First-principles data

Within DFT (r2SCAN), N segregant at the Σ11 (113)[1-10] STGB in fcc Rh (one solute atom per 0.84 nm²) (remark: not checked against measurements) is found to have an E_seg^FS (interstitial site in bulk Rh → most stable site on either fracture surface, negative = bound) of -2.27 eV.
Within DFT (r2SCAN), C at the Rh(111)/β-Si3N4(0001) coincidence interface (one solute atom per 1.56 nm², matched at 25:3 surface cells, rotated by 30°, Si3N4 strained by 2% and 2%) (remark: not checked against measurements; an idealized interface, with no sites tried inside the Si3N4; the host has moments that may be an artifact) is found to have a fracture-surface segregation energy of an interstitial solute relative to bulk Rh, solute on the Rh side (negative if bound) of -0.80 eV.
O dopant at the coincident-lattice interphase boundary between Rh(111) and body-centred cubic Ta(110) (one solute atom per 0.75 nm², matched at 6:5 surface cells, rotated by 19.5°, Ta strained by -0.4% and -2.4%) was studied in DFT (r2SCAN) (remark: not checked against measurements; an idealized interface, with no sites tried inside the Ta; the host has moments that may be an artifact; the conductor would break within itself first), where its fracture-surface segregation energy of an interstitial solute relative to bulk Rh, solute on the Rh side (negative if bound) equals -3.22 eV.
B at the coincidence interface of Rh(111) with TiN(001) (one solute atom per 1.00 nm², matched at 16:11 surface cells, rotated by 4.3°, TiN strained by 2.4% and -0.8%) was studied in DFT (r2SCAN) (remark: not checked against measurements; an idealized interface, with no sites tried inside the TiN; the host has moments that may be an artifact), where its fracture-surface segregation energy of an interstitial solute relative to bulk Rh, solute on the Rh side (negative if bound) equals -0.35 eV.
O segregated to the Rh(111)/Ru(0001) coherent interface (one solute atom per 0.75 nm², matched at 1:1 surface cells, rotated by 0°, Ru strained by -0.6% and -0.6%) was studied in DFT (r2SCAN) (remark: not checked against measurements; an idealized interface, with no sites tried inside the Ru; the host has moments that may be an artifact; the conductor would break within itself first), where its fracture-surface segregation energy of an interstitial solute relative to bulk Rh, solute on the Rh side (negative if bound) equals -3.22 eV.